DFT results

Task: estimate the r2SCAN result for RhLuO₃ perovskite.
Answer: bulk modulus 211 GPa

Q: What does RPBE give for an Al₂Zn(0001) slab (space group P-3m1, trigonal)?
A: The adsorption energy of O by RPBE is -1.62 eV, the adsorption energy of CO by RPBE is -0.14 eV and the adsorption energy of O less that of CO by RPBE is -1.48 eV.